DFT results

[r2SCAN meta-GGA] Ru-site Mo in amorphous Ru50Ti50, site average (remark: not checked against measurements; a learned potential made the glass): substitutional energy with respect to bulk molybdenum and bulk ruthenium = 0.94 eV
[RPBE on rescaled rev-vdW-DF2 geometries] Ti-substituted Al(111) (one host atom replaced in the top layer) (remark: the same calculation in rev-vdW-DF2 missed its lab check on pure metals): substitution energy of Ti for Al relative to bulk Ti and bulk Al = -0.66 eV, segregation energy ΔE_seg referenced to a like site 4.7 Å beneath the surface (negative values favour this site) = 0.54 eV
[rev-vdW-DF2] substitutional O at the Ti site 1.0 Å below the Si-terminated C54-TiSi2(111) surface, O relaxes to an off-site position, axes chosen so that a < b < c (remark: this method missed its lab check on pure metals; the clean surface is partly reconstructed): incorporation energy of O in place of Ti (vs. gaseous H2O less H2 for O, crystalline Ti for the removed atom) = 1.16 eV, segregation energy ΔE_seg referenced to a like site 4.7 Å beneath the surface (negative values favour this site) = -2.21 eV
[r2SCAN+rVV10 on rescaled rev-vdW-DF2 geometries] I in place of one Si atom in the top plane of the Ni/Si-terminated NiSi(010) surface, axes b < a < c, I relaxes off the site (remark: the same calculation in rev-vdW-DF2 missed its lab check on pure metals): ΔE for host + HI(g) → host with I replacing one Si + ½ H2(g) + Si(s) = -1.19 eV, segregation energy ΔE_seg referenced to a like site 5.0 Å beneath the surface (negative values favour this site) = -5.07 eV
[RPBE on rescaled rev-vdW-DF2 geometries] substitutional Sn at the Ta site 4.0 Å below the Al-terminated Al3Ta(110) surface, structural relaxation displaces tin from the site (remark: the same calculation in rev-vdW-DF2 missed its lab check on pure metals): substitution energy referenced to solid α-Sn and solid Ta = 2.77 eV
[RPBE on rescaled rev-vdW-DF2 geometries] Al/Co-terminated CoAl(110) with one Co atom 4.1 Å below the surface replaced by Mo (remark: the same calculation in rev-vdW-DF2 missed its lab check on pure metals): E_sub (Mo from Mo(s), Co to FM Co(s)) = 2.20 eV
[BEEF-vdW on rescaled rev-vdW-DF2 geometries] Al in place of one Ir atom 2.2 Å below the Ir(111) surface (remark: the same calculation in rev-vdW-DF2 missed its lab check on pure metals): substitution energy of Al for Ir relative to bulk Al and bulk Ir = -1.86 eV, segregation energy ΔE_seg referenced to a like site 4.4 Å beneath the surface (negative values favour this site) = -0.54 eV
[RPBE on rescaled rev-vdW-DF2 geometries] C in place of one Si atom 5.1 Å below the Si-terminated PtSi(011) surface, axes b < a < c, C relaxes off the site (remark: the same calculation in rev-vdW-DF2 missed its lab check on pure metals): substitution energy E_subst with CH4 gas minus 2 H2 as the C source and solid Si as the Si sink = 5.02 eV
[rev-vdW-DF2] Al-substituted tetragonal WSi2(112) (Si-terminated, one Si → Al, site depth 0.5 Å) (remark: this method missed its lab check on pure metals): substitution energy of Al for Si relative to bulk Al and bulk Si = -0.04 eV, segregation energy ΔE_seg referenced to a like site 4.4 Å beneath the surface (negative values favour this site) = -0.22 eV
[r2SCAN+rVV10 on rescaled rev-vdW-DF2 geometries] As in place of one N atom 4.3 Å below the TiN(100) surface (remark: the same calculation in rev-vdW-DF2 missed its lab check on pure metals; run without spin, though it may be magnetic): substitution energy (As taken from gaseous AsH3 minus 3/2 H2, N returned to gaseous NH3 minus 3/2 H2) = 4.98 eV
[rev-vdW-DF2] Pt in place of one Co atom in the top plane of the ferromagnetic Co(0001) surface (remark: this method missed its lab check on pure metals): E_sub (Pt from Pt(s), Co to FM Co(s)) = -0.65 eV, segregation energy ΔE_seg referenced to a like site 4.0 Å beneath the surface (negative values favour this site) = -0.57 eV
[RPBE on rescaled rev-vdW-DF2 geometries] single Cu-for-Si substitution 4.5 Å deep in the Mo/Si-terminated (110) slab of tetragonal MoSi2 (remark: the same calculation in rev-vdW-DF2 missed its lab check on pure metals; run without spin, though it may be magnetic): substitution energy of Cu for Si relative to bulk Cu and bulk Si = 1.69 eV
[BEEF-vdW on rescaled rev-vdW-DF2 geometries] N-substituted RhAl(110) (one Al replaced in the terminating Al/Rh plane), structural relaxation displaces nitrogen from the site (remark: the same calculation in rev-vdW-DF2 missed its lab check on pure metals; metastable, as the impurity lies lower away from the site): substitution energy E_sub with NH3 gas minus 3/2 H2 as the N reservoir and solid Al as the Al reservoir = 4.43 eV, segregation energy ΔE_seg referenced to a like site 4.3 Å beneath the surface (negative values favour this site) = -1.42 eV
[rev-vdW-DF2] substitutional P on one Si site 4.2 Å below the Si-terminated TaSi2(10-12) surface (remark: this method missed its lab check on pure metals): substitution energy E_sub with PH3 gas minus 3/2 H2 as the P reservoir and solid Si as the Si reservoir = -0.43 eV
[RPBE on rescaled rev-vdW-DF2 geometries] stepped Ru(10-15) with one top-plane Ru atom replaced by I, structural relaxation displaces iodine from the site (remark: the same calculation in rev-vdW-DF2 missed its lab check on pure metals): ΔE for host + HI(g) → host with I replacing one Ru + ½ H2(g) + Ru(s) = -1.43 eV, segregation energy ΔE_seg referenced to a like site 3.9 Å beneath the surface (negative values favour this site) = -5.53 eV
[RPBE on rescaled rev-vdW-DF2 geometries] Ge in place of one Ru atom 4.2 Å below the Al/Ru-terminated RuAl(110) surface (remark: the same calculation in rev-vdW-DF2 missed its lab check on pure metals): substitution energy of Ge for Ru relative to bulk Ge and bulk Ru = 1.04 eV